First-principles data

When Sr<sub>3</sub>Si<sub>2</sub>As<sub>4</sub> (C2/c, #15) is calculated with r²SCAN+rVV10, the net moment is 0.00 μB/atom.
When Al<sub>5</sub>Be<sub>2</sub>Si<sub>2</sub>As<sub>9</sub> (C222, #21) is calculated with HSE06 hybrid DFT, the net moment is 0.00 μB/atom.
We ran r2SCAN meta-GGA on NiHf<sub>2</sub>Ge<sub>2</sub>PS (P4/nmm, #129) and found that its net moment is 0.00 μB/atom.
When VMg<sub>2</sub>BiO<sub>6</sub> (Cmcm, #63) is calculated with r2SCAN meta-GGA, the net moment is 0.00 μB/atom.
When NiPrGe<sub>3</sub> (Cmmm, #65) is calculated with r2SCAN meta-GGA (remark: 4f moments left out), the net moment is 0.00 μB/atom.
When ordered In<sub>0.5</sub>Ga<sub>0.5</sub>As (I-42d, #122) is calculated with r²SCANh, the net moment is 0.00 μB/atom.
When ZrPbTl<sub>2</sub>S<sub>4</sub> (C2/c, #15) is calculated with r²SCAN+rVV10, the net moment is 0.00 μB/atom.
We ran r²SCAN+rVV10 on In<sub>2</sub>Mg<sub>13</sub>Ag<sub>4</sub>GeTe<sub>20</sub> (I-4, #82) and found that its net moment is 0.00 μB/atom.
We ran r²SCAN+rVV10 on MgRb<sub>2</sub>SiS<sub>4</sub> (I-42m, #121) and found that its net moment is 0.00 μB/atom.
We ran r²SCAN0 on RbCa23Zr3TaO32 (Cm) and found that its net moment is 0.00 μB/atom.
We ran r²SCAN+rVV10 on Cs2AgBr3 (Pnma) and found that its net moment is 0.00 μB/atom.
When ScNd<sub>2</sub>Si<sub>2</sub> (P4/mbm, #127) is calculated with r2SCAN meta-GGA (remark: 4f moments left out), the net moment is 0.09 μB/atom.
When Mo<sub>3</sub>S<sub>7</sub>Br<sub>4</sub> (C2/m, #12) is calculated with r²SCAN+D4, the net moment is 0.00 μB/atom.
We ran r2SCAN meta-GGA on Ba<sub>24</sub>InSb<sub>7</sub>B<sub>8</sub>O<sub>24</sub> (P-3m1, #164) and found that its net moment is 0.00 μB/atom.
We ran r²SCAN+U on Ir<sub>4</sub>Cu<sub>4</sub>Ba<sub>7</sub>LiO<sub>24</sub> (P1, #1) and found that its net moment is 0.00 μB/atom.
We ran r²SCAN+rVV10 on Zr<sub>2</sub>Ba<sub>3</sub>S<sub>7</sub> (C2/m, #12) and found that its net moment is 0.00 μB/atom.